Simulation summary

Q: What does DD-r2SCAN give for the H_i–N_O center in beta-Ga2O3 [C2/m, #12] (O site with Ga coordination number 3 and average bond distance 1.91 Å, supercell moment 1 μB for charge +3, 0 μB for charge +2, metastable atomic arrangement for charge +2) (remark: the pair isn't bound at some charges; such values missed their lab check)?
A: The classical (Franck-Condon) emission energy for radiative electron capture at charge +3 is 1.29 eV and the optical ionization energy (vertical) for electron detrapping from charge +2 is 4.79 eV.

Q: What does HSE give for the O_As defect in zinc-blende AlAs (net magnetization 0 μB (q = +1), 1 μB (q = 0)) (remark: such energies were too low in their lab check)?
A: The classical (Franck-Condon) emission energy for radiative electron capture at charge +1 is 0.30 eV, the optical ionization energy (vertical) for electron detrapping from charge 0 is 1.20 eV, the vertical emission energy for radiative hole capture at charge state 0 is 0.88 eV and the vertical photoionization energy for hole emission from charge state +1 is 1.79 eV.

Task: estimate the HSE result for the H_i–Sn_Ga center in wurtzite GaN [P6_3mc, #186] (M_tot = 1 μ_B at q = +1, M_tot = 0 μ_B at q = 0, metastable state at q = 0) (remark: one charge is never the lowest (negative U); such energies were too low in their lab check).
Answer: classical (Franck-Condon) emission energy for radiative electron capture at charge +1 0.28 eV, optical ionization energy (vertical) for electron detrapping from charge 0 1.91 eV, vertical emission energy for radiative hole capture at charge state 0 1.30 eV and vertical photoionization energy for hole emission from charge state +1 2.93 eV

Q: What does HSE give for the C_i–In_Si center in diamond cubic Si (net magnetization 1 μB (q = 0), 0 μB (q = -1)) (remark: such energies were too low in their lab check)?
A: The classical (Franck-Condon) emission energy for radiative electron capture at charge 0 is 0.38 eV, the optical ionization energy (vertical) for electron detrapping from charge -1 is 0.58 eV, the vertical emission energy for radiative hole capture at charge state -1 is 0.56 eV and the vertical photoionization energy for hole emission from charge state 0 is 0.76 eV.

Task: estimate the HSE result for vanadium on the La site in hexagonal La2O3 [P-3m1, #164] (net magnetization 1 μB (q = +1), 2 μB (q = 0)) (remark: such energies were too low in their lab check).
Answer: classical (Franck-Condon) emission energy for radiative electron capture at charge +1 0.79 eV and optical ionization energy (vertical) for electron detrapping from charge 0 3.63 eV

Q: What does HISS give for S on C's site next to a vacancy of Si in 4H-SiC [P63mc] (on the hexagonal site of C and the quasi-cubic site of Si, net spin 2 μB at charge 0 and 1 μB at charge -1) (remark: the spin is unsure; such values missed their lab check)?
A: The classical (Franck-Condon) emission energy for radiative electron capture at charge 0 is 1.01 eV, the optical ionization energy (vertical) for electron detrapping from charge -1 is 1.92 eV, the vertical emission energy for radiative hole capture at charge state -1 is 1.76 eV and the vertical photoionization energy for hole emission from charge state 0 is 2.67 eV.

Q: What does r²SCAN give for Ir on Ti's site in rutile TiO2 [P42/mnm] (net spin 3 μB at charge +2 and 2 μB at charge +1) (remark: depends on the cell's size; such energies were too low in their lab check)?
A: The classical (Franck-Condon) emission energy for radiative electron capture at charge +2 is 0.91 eV.

Q: What does DD-r2SCAN give for a vacancy of Ge in rutile GeO2 [P42/mnm] (net spin 2 μB at charge 0 and 1 μB at charge -1) (remark: the same atoms are lower as another defect; such values missed their lab check)?
A: The classical (Franck-Condon) emission energy for radiative electron capture at charge 0 is 1.24 eV, the optical ionization energy (vertical) for electron detrapping from charge -1 is 3.88 eV, the vertical emission energy for radiative hole capture at charge state -1 is 1.12 eV and the vertical photoionization energy for hole emission from charge state 0 is 3.76 eV.

Task: estimate the HISS result for the C_O defect in monoclinic O2Zr [P2_1/c, #14] (O site with Zr coordination number 3 and average bond distance 2.09 Å, supercell moment 2 μB for charge +2, 1 μB for charge +1, metastable atomic arrangement for charge +2) (remark: one charge is never the lowest (negative U); such values missed their lab check).
Answer: classical (Franck-Condon) emission energy for radiative electron capture at charge +2 1.70 eV and optical ionization energy (vertical) for electron detrapping from charge +1 3.81 eV

Q: What does DD-r2SCAN give for the H_i–Mg_Hf center in ordered Hf0.5Zr0.5O2 [Pc, #7] (M_tot = 1 μ_B at q = 0, M_tot = 0 μ_B at q = -1, metastable state at q = 0) (remark: one charge is never the lowest (negative U); such values missed their lab check)?
A: The classical (Franck-Condon) emission energy for radiative electron capture at charge 0 is 3.44 eV.

Task: estimate the DD-r2SCAN result for the V_O–W_Hf center in monoclinic HfO2 [P2_1/c, #14] (O sublattice position coordinated by 3 Hf atoms, mean separation 2.08 Å, total spin magnetization 1 μB (charge state +3), 2 μB (charge state +2)) (remark: the spin is unsure; the pair isn't bound at some charges; the host also self-traps holes; such values missed their lab check).
Answer: vertical emission energy for radiative hole capture at charge state +2 2.12 eV and vertical photoionization energy for hole emission from charge state +3 4.32 eV

Q: What does HISS give for the Sn_Si–Ge_Si center in quartz (O2Si) [P3_221, #154] (net magnetization 0 μB (q = 0), 1 μB (q = -1)) (remark: the same atoms are lower as another defect; such values missed their lab check)?
A: The classical (Franck-Condon) emission energy for radiative electron capture at charge 0 is 0.23 eV, the optical ionization energy (vertical) for electron detrapping from charge -1 is 4.22 eV, the vertical emission energy for radiative hole capture at charge state -1 is 4.75 eV and the vertical photoionization energy for hole emission from charge state 0 is 8.74 eV.

Task: estimate the r²SCAN result for the O_i–H_i center in zinc-blende Si0.5Ge0.5 (ordered-alloy cell, N↑ − N↓ equivalent to 1 μB with defect charge 0 and 0 μB with defect charge -1) (remark: one charge is never the lowest (negative U); such energies were too low in their lab check).
Answer: classical (Franck-Condon) emission energy for radiative electron capture at charge 0 0.10 eV and vertical photoionization energy for hole emission from charge state 0 0.68 eV

Task: estimate the HISS result for the V_Zn–N_O center in GaInO4Zn [P2/m, #10] (ordered cation sublattice, O site of 3 In, 1 Zn neighbours (average 2.12 Å), on e⁻ capture the O site of 2 Ga, 2 Zn neighbours (average 1.99 Å), net spin 0 μB in the +3 state and 1 μB in the +2 state) (remark: it has rearranged away from the named sites; the same atoms are lower as another defect; an unsure charge correction; such values missed their lab check).
Answer: classical (Franck-Condon) emission energy for radiative electron capture at charge +3 0.07 eV, optical ionization energy (vertical) for electron detrapping from charge +2 3.49 eV, vertical emission energy for radiative hole capture at charge state +2 0.56 eV and vertical photoionization energy for hole emission from charge state +3 3.98 eV

Q: What does DD-r2SCAN give for the W_i defect in corundum (Al2O3) (net magnetization 1 μB (q = +5), 0 μB (q = +4)) (remark: one charge is never the lowest (negative U); the same atoms are lower as another defect; it has rearranged away from the named sites; a lower electronic state was found; an unsure charge correction; such values missed their lab check)?
A: The classical (Franck-Condon) emission energy for radiative electron capture at charge +5 is 4.62 eV, the optical ionization energy (vertical) for electron detrapping from charge +4 is 8.38 eV, the vertical emission energy for radiative hole capture at charge state +4 is 1.77 eV and the vertical photoionization energy for hole emission from charge state +5 is 5.53 eV.

Task: estimate the r²SCAN result for Re on In's site in bixbyite In2O3 [Ia-3] (on the In site with 6 O neighbours at a mean 2.19 Å, net spin 0 μB at charge +4 and 1 μB at charge +3) (remark: such energies were too low in their lab check).
Answer: classical (Franck-Condon) emission energy for radiative electron capture at charge +4 0.81 eV

Q: What does DD-r2SCAN give for a substitutional vanadium atom in cubic diamond (C) (net magnetization 0 μB (q = +1), 1 μB (q = 0)) (remark: such values missed their lab check)?
A: The classical (Franck-Condon) emission energy for radiative electron capture at charge +1 is 3.40 eV, the optical ionization energy (vertical) for electron detrapping from charge 0 is 4.50 eV, the vertical emission energy for radiative hole capture at charge state 0 is 1.08 eV and the vertical photoionization energy for hole emission from charge state +1 is 2.19 eV.

Q: What does HISS give for the Cu_Sn defect in rutile O2Sn [P4_2/mnm, #136] (net magnetization 3 μB (q = 0), 2 μB (q = -1)) (remark: the spin is unsure; such values missed their lab check)?
A: The classical (Franck-Condon) emission energy for radiative electron capture at charge 0 is 1.35 eV, the optical ionization energy (vertical) for electron detrapping from charge -1 is 3.84 eV, the vertical emission energy for radiative hole capture at charge state -1 is 0.21 eV and the vertical photoionization energy for hole emission from charge state 0 is 2.70 eV.

Task: estimate the DD-r2SCAN result for the Tc_Al defect in wurtzite AlN [P6_3mc, #186] (M_tot = 0 μ_B at q = 0, M_tot = 1 μ_B at q = -1, metastable state at q = -1) (remark: a lower electronic state was found; such values missed their lab check).
Answer: classical (Franck-Condon) emission energy for radiative electron capture at charge 0 1.12 eV, optical ionization energy (vertical) for electron detrapping from charge -1 2.79 eV, vertical emission energy for radiative hole capture at charge state -1 3.86 eV and vertical photoionization energy for hole emission from charge state 0 5.52 eV

Q: What does DD-r2SCAN give for the H_i–V_N center in β-N4Si3 (N site with Si coordination number 3 and average bond distance 1.73 Å, supercell moment 0 μB for charge 0, 1 μB for charge -1, metastable atomic arrangement for charge -1) (remark: one charge is never the lowest (negative U); such values missed their lab check)?
A: The classical (Franck-Condon) emission energy for radiative electron capture at charge 0 is 0.73 eV, the optical ionization energy (vertical) for electron detrapping from charge -1 is 2.51 eV, the vertical emission energy for radiative hole capture at charge state -1 is 4.44 eV and the vertical photoionization energy for hole emission from charge state 0 is 6.22 eV.

Q: What does DD-r2SCAN give for the Ir_Ga defect in ZB AsGa (net magnetization 2 μB (q = 0), 3 μB (q = -1)) (remark: the spin is unsure; such values missed their lab check)?
A: The classical (Franck-Condon) emission energy for radiative electron capture at charge 0 is 0.37 eV, the optical ionization energy (vertical) for electron detrapping from charge -1 is 0.63 eV, the vertical emission energy for radiative hole capture at charge state -1 is 0.71 eV and the vertical photoionization energy for hole emission from charge state 0 is 0.98 eV.

Q: What does HSE give for the Rh_Ga defect in 3C-GaP (net magnetization 1 μB (q = +1), 0 μB (q = 0)) (remark: the spin is unsure; a lower electronic state was found; such energies were too low in their lab check)?
A: The classical (Franck-Condon) emission energy for radiative electron capture at charge +1 is 1.49 eV, the optical ionization energy (vertical) for electron detrapping from charge 0 is 2.04 eV, the vertical emission energy for radiative hole capture at charge state 0 is 0.22 eV and the vertical photoionization energy for hole emission from charge state +1 is 0.77 eV.

Task: estimate the r²SCAN result for N on O's site in Si2N2O [Cmc21] (net spin 2 μB at charge +1 and 1 μB at charge 0, in a metastable form at charge 0) (remark: one charge would lose its carrier to a band; such energies were too low in their lab check).
Answer: classical (Franck-Condon) emission energy for radiative electron capture at charge +1 5.08 eV and vertical photoionization energy for hole emission from charge state +1 0.55 eV

Task: estimate the r²SCAN result for the Fe_Al defect in rhombohedral perovskite AlLaO3 (net magnetization 5 μB (q = 0), 4 μB (q = -1)) (remark: such energies were too low in their lab check).
Answer: classical (Franck-Condon) emission energy for radiative electron capture at charge 0 0.36 eV, optical ionization energy (vertical) for electron detrapping from charge -1 2.13 eV, vertical emission energy for radiative hole capture at charge state -1 2.26 eV and vertical photoionization energy for hole emission from charge state 0 4.03 eV